Calculated properties

thermal ALD of Cu on Cu(111) from [Cu(Me-amd)]2, then HI, then H2, doses: 10 Pa for 2 s then 100 Pa for 10 s then 100 Pa for 10 s, with 5 s purges, Me-amd: N,N'-dimethylacetamidinate by a mean-field microkinetic model on rev-vdW-DF2 (worse than guessing on published processes) (remark: this model missed its lab check; the precursor already loosens a ligand as it lands; the model has no sink for the precursor's carbon, so any that stays limits growth; unlimited, CVD-like growth from an endless supply of gas) => net Cu growth per cycle at 200 °C 240 atoms/nm², net Cu growth per cycle at 300 °C 27000 atoms/nm²